First-principles data

Formula, Symmetry, System, Functional, Remark, Surface energy γ [J/m²]
YScN2(1 1 0), P4/mmm, 7.0 Å thick film, GGA-PBE, doubtful: it includes the strain energy of another functional's geometry, 0.92